Simulation summary

Task: estimate the DFT (r2SCAN) result for an iron dopant on a germanium site in A15 Mo$_3$Ge (1 out of 8) (remark: doubtful).
Answer: net magnetic moment of the simulation cell (spin only) 3.338 μ_B

Q: What does DFT (PBEsol) give for Cd substituting for Ag in Ag3VTe4 (space group P-43m) (1 in 12)?
A: The net magnetic moment of the simulation cell (spin only) is 1 μ_B and the highest spin moment of any atom is 0.710 μ_B.

Q: What does hybrid DFT (HSE06) give for a neutral Cs vacancy in CsGaBr4 (space group Pnma) (24-atom cell) (remark: doubtful: differences from other cells or methods may come from unequal k-meshes, smearings or other settings)?
A: The net magnetic moment of the simulation cell (spin only) is 1 μ_B and the highest spin moment of any atom is 0.190 μ_B.

Task: estimate the DFT (PBEsol) result for neutral iridium on the cobalt site in W-Ir-Co compound W$_2$Ir$_3$Co$_3$ (space group P$\bar{6}$m2) (simulation box of 24 atoms) (remark: doubtful).
Answer: net magnetic moment of the simulation cell (spin only) 3.103 μ_B

Task: estimate the DFT (PBEsol) result for a neutral Pd vacancy in UPd2S4 (space group C2/c) (28-atom cell).
Answer: net magnetic moment of the simulation cell (spin only) 6.001 μ_B and highest spin moment of any atom 1.635 μ_B

Q: What does LDA+U give for a neutral hydrogen interstitial defect in CsVF$_3$ (cesium vanadium fluoride) (space group Pm$\bar{3}$m) (simulation box of 30 atoms)?
A: The net magnetic moment of the simulation cell (spin only) is 1 μ_B and the highest spin moment of any atom is 2.745 μ_B.

Task: estimate the DFT (r2SCAN) result for a neutral oxygen interstitial defect in Ca$_2$MnSnSe$_4$ (calcium manganese tin selenide) (space group P2/m) (simulation box of 32 atoms).
Answer: net magnetic moment of the simulation cell (spin only) 20 μ_B and highest spin moment of any atom 4.566 μ_B

Task: estimate the mBJ result for a lead dopant on an aluminum site in tetracalcium trialuminate (Ca$_4$Al$_6$O$_{13}$) (space group I$\bar{4}$3m) (1 out of 12).
Answer: net magnetic moment of the simulation cell (spin only) 1 μ_B and highest spin moment of any atom 0.176 μ_B

Task: estimate the DFT (PBEsol) result for a bromine dopant on an oxygen site in B1 strontium oxide (1 out of 16) (remark: doubtful: the moment doesn't fit the electron count, so bands are partly filled on this k-mesh).
Answer: net magnetic moment of the simulation cell (spin only) 0.776 μ_B and highest spin moment of any atom 0.021 μ_B

Task: estimate the r2SCAN+rVV10 result for Sb substituting for S in CuBSSe (space group Cc) (1 in 10).
Answer: net magnetic moment of the simulation cell (spin only) 1 μ_B and highest spin moment of any atom 0.121 μ_B

Task: estimate the AM05 result for Sb substituting for Te (site 2 of 4) in Cd5Hg3Se2Te6 (space group Pmm2) (1 in 12) (remark: doubtful).
Answer: net magnetic moment of the simulation cell (spin only) 0.319 μ_B and highest spin moment of any atom 0.039 μ_B

Q: What does r2SCAN+D3(BJ) give for Bi2CN17 (space group P1) (middle pair)?
A: The net magnetic moment of the simulation cell (spin only) is 2 μ_B and the highest spin moment of any atom is 0.393 μ_B.

Task: estimate the DFT (r2SCAN) result for a sodium dopant on a germanium site in Ge$_2$N$_2$O (space group Cm) (1 out of 12).
Answer: net magnetic moment of the simulation cell (spin only) 3 μ_B

Q: What does DFT (r2SCAN) give for Fe substituting for Al in monoclinic AlNbO4 (space group C2/m) (12.5% Fe)?
A: The net magnetic moment of the simulation cell (spin only) is 5 μ_B and the highest spin moment of any atom is 3.994 μ_B.

Task: estimate the PBEsol+D3(BJ) result for a neutral vacant arsenic site (site 5 of 6) in GaAlAs$_2$ (gallium aluminum arsenide) (space group P3m1) (simulation box of 48 atoms) (remark: doubtful: the moment doesn't fit the electron count, so bands are partly filled on this k-mesh).
Answer: net magnetic moment of the simulation cell (spin only) 0.556 μ_B and highest spin moment of any atom 0.035 μ_B

Task: estimate the DFT (PBEsol) result for a nitrogen dopant on an oxygen site in KAlC$_2$O$_6$ (space group R$\bar{3}$) (doped with 4.17% nitrogen).
Answer: net magnetic moment of the simulation cell (spin only) 1 μ_B and highest spin moment of any atom 0.415 μ_B